First-principles data

crystal  space group  method  E_f [eV per atom]
FrI2F  P4/mmm  r2SCAN+rVV10  -1.4
monoclinic PdC10N2H10I2  C2/m, no. 12  r2SCAN+rVV10  -0.1
tetragonal EuCm(PO4)2  I-4m2, no. 119  r2SCAN  -3.1
Ta2Mn3Al  P63/mmc  r2SCAN  -0.2
monoclinic Ca6ZnIn3  P2_1/m, no. 11  r2SCAN  -0.4
monoclinic Rb2NdErTe4  P2/m, no. 10  r2SCAN+rVV10  -1.6
tetragonal Fr2NpO4  I4/mmm, no. 139  r2SCAN+U  -2.6
C7H12N4O5  P21  r2SCAN+rVV10  -0.4
monoclinic Rb2ScPuS4  P2/m, no. 10  r2SCAN+rVV10  -2.0
Ce3CI5  P-1  r2SCAN+U  -1.5
orthorhombic CdNpO4  Cmmm, no. 65  r2SCAN  -2.5
sillenite Bi12CrO20  -  r2SCAN+U  -1.4
cubic Ca3Pd4Sn4  I-43m, no. 217  r2SCAN  -0.7
hexagonal Tc6PdPt  P-6m2, no. 187  r2SCAN  -0.2
rhombohedral Mg4Ag3Ge  R-3m, no. 166  r2SCAN  -0.2
monoclinic HoSbBr6  C2, no. 5  r2SCAN+rVV10  -1.4
rhombohedral MgZr3Fe8  R3m, no. 160  r2SCAN  -0.1
ZrMnFe  Amm2  r2SCAN  -0.1
monoclinic NaCeP2Se6  P2_1/c, no. 14  r2SCAN+rVV10  -0.9
tetragonal ZnPt(CN)4  P4_2/mcm, no. 132  r2SCAN  0.1
triclinic Sr17Ta10S42  P1, no. 1  r2SCAN+rVV10  -1.8
Cu6ZrWS8  F-43m  r2SCAN  -0.6
rhombohedral HgGa4Sb4Te  R3m, no. 160  r2SCAN+rVV10  -0.2
tetragonal Mn5Pd15B  P4/mmm, no. 123  r2SCAN  -0.4
tetragonal ordered LaCo2Ge0.5Si1.5  P4mm, no. 99  r2SCAN  -0.6
triclinic C28H24O4  P-1, no. 2  r2SCAN+rVV10  -0.1
orthorhombic Mg8PdSn2  Immm, no. 71  r2SCAN  -0.2
cubic HfGa12  Im-3, no. 204  r2SCAN  0.0
FeSc(AsO4)2  I-4m2  r2SCAN+U  -2.0
monoclinic ordered CeI0.5Cl2.5  Pm, no. 6  r2SCAN+U  -2.5
rhombohedral EuY4S5  R-3m, no. 166  r2SCAN  -2.3
Sc2SiSe  R-3m  r2SCAN  -1.3